Computed values

Compound, Space group, Functional, Volume [Å³/atom]
V7Co, Pm-3, mBEEF, 12.8